Calculated properties

| formula | space group | case | method | remark | result |
|---|---|---|---|---|---|
| α-Al$_2$O$_3$ | R-3c, no. 167 | pair made of a hydrogen interstitial and a germanium dopant on an aluminum site (H$_{\mathrm{i}}$–Ge$_{\mathrm{Al}}$), charge +1, spin 1/2, about C1 symmetry, nucleus: O with 3 Al at 1.87 to 1.94 Å and 1 Ge at 2.14 Å, 2.14 Å from the atom with the most spin | HSE06 hybrid DFT | this charge is never the stable one | atomic p spin population ρ$_p$ (PAW sphere) 0.064 electrons |
| In$_9$Ni$_4$La$_{11}$ | Cmmm, no. 65 | r2SCAN structure, axes c < a < b | LAK + Boltzmann transport with a constant mean free path | not checked against measurements | orbital MR (B ⊥ I, Bλ = 100 T nm, three-axis average) 5.0 %; orbital MR (B ⊥ I, Bλ = 1000 T nm, three-axis average) 110 %; orbital Δρ$_∥$/ρ$_0$ averaged over three axes at Bℓ = 100 T·nm 2.1 %; orbital Δρ$_∥$/ρ$_0$ averaged over three axes at Bℓ = 1000 T·nm 23 % |
| model 3 of the SiO$_2$/Si(001) interface | - | Si dangling bond (backed by three Si, a centre of the Pb family) near the interface, 0.9 Å into the Si from interface 1 | r2SCAN meta-GGA | one site in one model; the same calculation in HSE06 failed its lab check | (0/-1) charge transition level above the Si VBM 0.59 eV |
| B3 AlAs | - | silver interstitial (Ag$_{\mathrm{i}}$), with the pure elements as reservoirs | HSE06 hybrid DFT | a lower state may be missing; not checked against measurements | E$_{form}$ (E$_F$ at midgap) 1.82 eV; defect charge state q (E$_F$ at midgap) 1 e; defect formation energy of the +1 charge state for E$_F$ at the valence band edge 0.77 eV; defect formation energy of the 0 charge state for E$_F$ at the valence band edge 2.75 eV |
| a-InGaZnO$_4$ at a low density of 5.53 g/cm³ | - | O atom (bonded to 1 Ga and 2 Zn; 3.51 Å from the defect) at an O vacancy (charge +2; the missing O was bonded to 2 In and 1 Zn; nearest metals Zn at 2.8 Å, In at 2.9 Å, Zn at 3.2 Å, In at 3.3 Å and Ga at 3.6 Å) | HSE06 on r2SCAN geometries | such values missed their lab check; a learned potential made the glass | ¹⁷O quadrupole coupling constant (C_Q) 5.54 MHz |
| wurtzite AlN with Zn on 8.33% of the cation sites and Hf on 8.33% of the cation sites | - | (0001) film at +2% biaxial strain, one quasi-random Al40Zn4Hf4N48 cell | DFT (PBEsol) | the same calculation in r2SCAN+rVV10 missed its lab check | kt2 (electromechanical coupling) 16.8 % |
| the reaction CH3CH2OH* → CH2CH2OH* + H* on Ru(0001) precovered with 1.9 (EtCp) per nm² | - | 1.59 nm² cell | optB88-vdW//rev-vdW-DF2 | the same calculation in rev-vdW-DF2 missed its lab check on clean surfaces' barriers; any barrier to entering the layer is left out | transition-state energy referenced to the vapor-phase reactant 0.25 eV |
| ZrCp(NMe2)3 adsorbed on bare CoSi2(111), ending in a Si-Co-Si trilayer | - | coverage 0.91 per nm², intact | r2SCAN+rVV10 | - | q$_{ads}$ (Bader, net) -0.79 e; change in surface work function due to the adsorbate -2.03 eV |